Simulation summary

Formula	Case	Functional	Remark	Result
Si(110) surface covered with adsorbed chlorine	neutral S atom on Si's site, 1.25 nm² surface cell	HSE06-D3(BJ)//r2SCAN+rVV10	r2SCAN+rVV10 missed its lab check; includes a rearrangement of the surface; includes the strain of a crowded layer; other bonds change too; the dopant has lost some of that site's bonds	segregation energy from the sixth atomic layer to the top atomic layer (negative if favourable) -0.49 eV
AlN(101̄0) clean surface	neutral As atom on N's site, 1.23 nm² surface cell	r2SCAN+rVV10	this method missed its lab check	segregation energy from the sixth atomic layer to the top atomic layer (negative if favourable) -4.02 eV; segregation energy from the sixth atomic layer to the second atomic layer (negative if favourable) -1.44 eV; segregation energy from the sixth atomic layer to the fourth atomic layer (negative if favourable) -0.11 eV
clean GaP(110)	neutral Ge atom on Ga's site, 1.25 nm² cell	HSE06-D3(BJ)//r2SCAN+rVV10	r2SCAN+rVV10 missed its lab check; its electronic state is in doubt	segregation energy from the sixth atomic layer to the top atomic layer (negative if favourable) -1.12 eV; segregation energy from the sixth atomic layer to the second atomic layer (negative if favourable) -0.50 eV; segregation energy from the sixth atomic layer to the third atomic layer (negative if favourable) -0.37 eV; segregation energy from the sixth atomic layer to the fourth atomic layer (negative if favourable) -0.24 eV
InP(110) clean surface	neutral As atom on P's site, 1.47 nm² surface cell	ωB97M-V//r2SCAN+rVV10	r2SCAN+rVV10 missed its lab check	segregation energy from the sixth atomic layer to the top atomic layer (negative if favourable) -0.22 eV; segregation energy from the sixth atomic layer to the second atomic layer (negative if favourable) -0.01 eV; segregation energy from the sixth atomic layer to the third atomic layer (negative if favourable) -0.04 eV; segregation energy from the sixth atomic layer to the fourth atomic layer (negative if favourable) 0.00 eV
AlAs(110) clean surface	neutral Si atom on Al's site, 1.36 nm² surface cell	HSE06-D3(BJ)//r2SCAN+rVV10	r2SCAN+rVV10 missed its lab check; its electronic state is in doubt	segregation energy from the sixth atomic layer to the top atomic layer (negative if favourable) -0.84 eV; segregation energy from the sixth atomic layer to the second atomic layer (negative if favourable) -0.47 eV; segregation energy from the sixth atomic layer to the third atomic layer (negative if favourable) -0.36 eV; segregation energy from the sixth atomic layer to the fourth atomic layer (negative if favourable) -0.25 eV
GaSb(110) clean surface	neutral O atom on Sb's site, 1.58 nm² surface cell	r2SCAN+rVV10	this method missed its lab check; includes a rearrangement of the surface; the dopant has lost some of that site's bonds	segregation energy from the sixth atomic layer to the top atomic layer (negative if favourable) -1.21 eV; segregation energy from the sixth atomic layer to the second atomic layer (negative if favourable) -0.67 eV; segregation energy from the sixth atomic layer to the third atomic layer (negative if favourable) -0.02 eV; segregation energy from the sixth atomic layer to the fourth atomic layer (negative if favourable) -0.11 eV
InP(110) clean surface	neutral Bi atom on P's site, 1.47 nm² surface cell	ωB97M-V//r2SCAN+rVV10	r2SCAN+rVV10 missed its lab check	segregation energy from the sixth atomic layer to the top atomic layer (negative if favourable) -1.05 eV; segregation energy from the sixth atomic layer to the second atomic layer (negative if favourable) -0.11 eV; segregation energy from the sixth atomic layer to the third atomic layer (negative if favourable) -0.17 eV; segregation energy from the sixth atomic layer to the fourth atomic layer (negative if favourable) -0.02 eV